{"formula": "Y₂In₃Ga₃P₈", "sg": "#156", "xc": "r2SCAN", "mean electron mass [electron masses]": 0.19}
{"formula": "K4Pd2SO5", "sg": "Cm", "xc": "PBEsol", "remark": "doubtful", "mean electron mass [electron masses]": 4.06}
{"formula": "Sc₄Se₄TeS", "sg": "#12", "xc": "mBEEF", "mean electron mass [electron masses]": 0.57}
{"formula": "NaHg₂AlS₄", "sg": "#121", "xc": "OFR2", "mean electron mass [electron masses]": 0.16}
{"formula": "Ga4Al3N7", "sg": "R3m", "xc": "PBEsol", "mean electron mass [electron masses]": 0.23}
{"formula": "Al₂GaBAs₄", "sg": "#25", "xc": "r2SCAN", "mean electron mass [electron masses]": 0.21}
{"formula": "K₂YSbTe₄", "sg": "#10", "xc": "HLE17", "remark": "doubtful", "mean electron mass [electron masses]": 0.30}
{"formula": "Mg₂CdZnO₄", "sg": "#160", "xc": "r2SCAN", "mean electron mass [electron masses]": 0.30}
{"formula": "AgCuCdSiTe₄", "sg": "#82", "xc": "mBEEF", "mean electron mass [electron masses]": 0.09}
{"formula": "BaPbF4", "sg": "P4/mmm", "xc": "LDA", "mean electron mass [electron masses]": 0.51}
{"formula": "Ga5BP6", "sg": "Pmm2", "xc": "r2SCAN", "mean electron mass [electron masses]": 0.48}
{"formula": "InAl₄P₂Sb₃", "sg": "#8", "xc": "LDA", "remark": "doubtful", "mean electron mass [electron masses]": 0.32}